Simulation summary

When the band of the bend of OH bonded to two Hf (the lower in wavenumber of 2 such; one mode per cell) at the reacting site after the step Hf-O-H* + Hf(NMe2)4 → Hf-O-Hf(NMe2)3* + HNMe2 (earlier: HfCl4 binds at O-H and loses Cl as HCl, then H2O replaces the grafted group's Cl with OH, releasing HCl (three times)) on hydroxylated α-cristobalite SiO2(101) (single silanols, 4.9 OH/nm²) (in-plane cell area of 1.6 nm²) is calculated with rev-vdW-DF2 (remark: such values missed their lab check in r2SCAN+rVV10; the product may have lower forms), the harmonic normal-mode frequency is 451 cm-1.
When the band of the bend of OH bonded to two Zn (mixed with the bend of OH bonded to Ga; the higher in wavenumber of 2 such; one mode per cell) at the reacting site before the step O-SiH2(NEt2)* + H2O → O-SiH2(OH)* + HNEt2 (earlier: SiH2(NEt2)2 binds at O-H and loses NEt2 as HNEt2) on amorphous InGaZnO4 surface model (OH coverage = 6.9 nm⁻²) (in-plane cell area of 1.2 nm²) is calculated with rev-vdW-DF2 (remark: such values missed their lab check in r2SCAN+rVV10; one small patch, and a learned potential made the glass), the harmonic normal-mode frequency is 911 cm-1.
We ran PBEsol at r2SCAN's lattice on a defect pair of a missing O atom and H in an interstitial position (v_{O}–H_{i}) in anatase TiO2 (charge +1, C2v symmetry, local vibrational mode: the highest of 2) (remark: the H fills the vacancy) and found that its harmonic frequency calculated in the 72-atom host supercell with one k-point is 1252 cm-1.
When Ga on Al's site next to interstitial H in θ-Al2O3 in C2/m (charge -1, C1 symmetry, local vibrational mode: the 2nd highest of 3) is calculated with HSE06 at r2SCAN's lattice, the mode frequency (harmonic) is 1792 cm-1.
When the band of the torsion of OH bonded to Si (2 modes per cell) at the reacting site after the step O-H* + HfCl4 → O-HfCl3* + HCl on Si(111)–OH at 100% coverage of the Si atop sites (in-plane cell area of 1.2 nm²) is calculated with rev-vdW-DF2 (remark: an idealized termination; the product may have lower forms), the intensity-weighted mean harmonic frequency is 498 cm-1.
When the band of the antisymmetric deformation of CH3 bonded to Zn (2 modes per cell) at the reacting site after the step Zn(CH3)2(g) + H* → ZnCH3* + CH4(g) (at a surface P atom; with one H on each dimer) on H-covered In0.5Ga0.5P(001) (2×2) (in-plane cell area of 1.3 nm²) is calculated with rev-vdW-DF2 (remark: the product may have lower forms), the intensity-weighted mean harmonic frequency is 1397 cm-1.
We ran rev-vdW-DF2 on the band of the Si-S stretch of S bonded to Ge and Si (one mode per cell) at the reacting site after the step S-H* + SiMe3(NMe2) → S-SiMe3* + HNMe2 on Ge(100)-(2×1), with one SH and one H on each dimer, and every SH on the same side of the row (1.3 nm² cell) (remark: the product may have lower forms) and found that its harmonic normal-mode frequency is 433 cm-1.
We ran DFT (PBEsol) on the band of the O-H stretch of OH bonded to three La (the higher in wavenumber of 2 such; one mode per cell) at the reacting site before the step O-H* + O-HfCl3* → (O)2HfCl2* + HCl (earlier: HfCl4 binds at O-H and loses Cl as HCl) on La2O3(0001) (hexagonal, hydroxylated, 10.0 OH/nm²) (in-plane cell area of 1.2 nm²) (remark: such values missed their lab check in r2SCAN+rVV10; one of several forms of this termination) and found that its harmonic normal-mode frequency is 3711 cm-1.
When B on Si's site next to Ti on Hf's site in HfSiO4 in I41/amd (charge -1, C2v symmetry, local vibrational mode: the 2nd highest of 4, in a phonon gap) is calculated with DFT (r2SCAN) (remark: its lab check passed, but had no case like this), the mode frequency (harmonic) is 821 cm-1 and the harmonic vibrational frequency with the defect's ¹¹B replaced by ¹⁰B is 836 cm-1.
We ran PBEsol at r2SCAN's lattice on interstitial H next to interstitial H in CuAu-I ordered InGaAs2 in P-4m2 (In and Ga in alternate (001) planes (the real alloy is mostly random), charge 0, Cs symmetry, local vibrational mode: the highest of 4, mainly a stretch of H-H) and found that its harmonic frequency calculated in the 64-atom host supercell with one k-point is 3809 cm-1.
We ran DFT (PBEsol) on the band of the antisymmetric N-H stretch of weakly hydrogen-bonded NH2 bonded to Si (2 modes per cell) at the reacting site after the step Ru(dmbd)(CO)3 → Ru(dmbd)(CO)2* + CO (dmbd = 2,3-dimethylbutadiene) on β-Si3N4(0001) with 6.0 NH2 and 6.0 NH per nm² (1.5 nm² cell) (remark: such values missed their lab check in r2SCAN+rVV10; the product may have lower forms) and found that its intensity-weighted mean harmonic frequency is 3519 cm-1.
We ran rev-vdW-DF2 on the band of the C-C stretch of CH bonded to two C and Ru (mixed with the bend of CH bonded to two C and Ru; the highest in wavenumber of 3 such; 3 modes per cell) at the reacting site after the step RuCp2 → C10H9Ru* + H* (RuCp2 dissociates at a C-H bond of a ring) on Ru(0001), with a quarter layer of O in hcp hollows (2×2) (1.0 nm² cell) (remark: such values missed their lab check in r2SCAN+rVV10; the product may have lower forms) and found that its intensity-weighted mean harmonic frequency is 1353 cm-1.
We ran RPBE at r2SCAN's lattice on a defect pair of Ta incorporated on the Hf sublattice and H in an interstitial position (Ta_{Hf}–H_{i}) in HfO2 in Pca2_1, orthorhombic (charge -2, C1 symmetry, local vibrational mode: the 3rd highest of 3) and found that its mode frequency (harmonic) is 851 cm-1.
When B on Al's site next to interstitial N in wurtzite AlN in P63mc (charge +2, Cs symmetry, local vibrational mode: the 2nd highest of 5) is calculated with RPBE at r2SCAN's lattice, the mode frequency (harmonic) is 1138 cm-1.
We ran hybrid DFT (HSE06) on a defect pair of O incorporated on the Se sublattice and a missing W atom (O_{Se}–v_{W}) in 2H-WSe2 (2H polytype, at the measured lattice, charge -1, Cs symmetry, local vibrational mode: the 2nd highest of 4, an asymmetric W-O-W stretch) (remark: the ground state's spin is unsure) and found that its mode frequency (harmonic) is 461 cm-1.
We ran r2SCAN+rVV10 on the band of the C-C stretch of CH bonded to two C and Pt (the 2nd highest in wavenumber of 3 such; one mode per cell) at the reacting site after the step Pt(MeCp)Me3 → C9H15Pt* + H* (Pt(MeCp)Me3 dissociates at a C-H bond of the ring's methyl) on bare Ir(111) (1.0 nm² cell) (remark: such values missed their lab check in r2SCAN+rVV10; the product may have lower forms) and found that its harmonic normal-mode frequency is 1392 cm-1.
When P on N's site next to a vacancy of N in wurtzite GaN in P63mc (charge +3, Cs symmetry, local vibrational mode: the highest of 3, in a phonon gap) is calculated with RPBE at r2SCAN's lattice (remark: its lab check passed, but had no case like this), the mode frequency (harmonic) is 502 cm-1.
We ran r2SCAN+rVV10 on a gain peak (mostly the antisymmetric deformation of CH3 bonded to N; the lower in wavenumber of 2 such) in the infrared difference spectrum (after less before, reacting groups only, field normal to the surface, 20 cm-1 line width) of the step C-H* + Hf(NMe2)4 → C-Hf(NMe2)3* + HNMe2 on diamond(111) with 1 ML of H (one on each surface C atom) (in-plane cell area of 0.9 nm²) (remark: the product may have lower forms) and found that its harmonic normal-mode frequency is 1462 cm-1.
When a defect pair of C on the Si site and vanadium incorporated on the Si sublattice in 4H-SiC (4H polytype, charge +1, Cs symmetry, local vibrational mode: the highest of 6 found about its light atoms, mostly of atoms other than the defect's C, in a phonon gap) is calculated with DFT (r2SCAN) (remark: its lab check passed, but had no case like this; the defect has a further local mode, which wasn't calculated), the mode frequency (harmonic) is 711 cm-1.
When a defect pair of Ge incorporated on the Y sublattice and an O interstitial (Ge_{Y}–O_{i}) in cubic Y2O3 in Ia-3, cubic (charge +2, C1 symmetry, local vibrational mode: the only one found about its light atoms, mainly a stretch of O-O) is calculated with RPBE at r2SCAN's lattice (remark: its lab check passed, but had no case like this), the mode frequency (harmonic) is 895 cm-1.
When the band of the Mo-O stretch of O bonded to Mo (one mode per cell) at the reacting site after the step MoO2Cl2 → MoO2Cl* + Cl* on bare monoclinic WO3 (001) slab (in-plane cell area of 1.1 nm²) is calculated with DFT (PBEsol) (remark: such values missed their lab check in r2SCAN+rVV10; the product may have lower forms), the harmonic normal-mode frequency is 1016 cm-1.
We ran r2SCAN+rVV10 on the band of the B-F stretch of F bonded to B and Mo (one mode per cell) at the reacting site before the step F* + BF2* → BF3 (earlier: BF3 dissociates at its bond to F) on uncovered (110) face of molybdenum (in-plane cell area of 1.1 nm²) (remark: such values missed their lab check in r2SCAN+rVV10) and found that its harmonic normal-mode frequency is 955 cm-1.
When a defect pair of P incorporated on the Te sublattice and P incorporated on the Te sublattice (P_{Te}–P_{Te}) in CdTe (charge +2, C1 symmetry, further mode above the host's phonon bands: the 3rd highest of 3, largest on a Te with 4 Cd as neighbours) is calculated with DFT (r2SCAN), the mode frequency (harmonic) is 166 cm-1.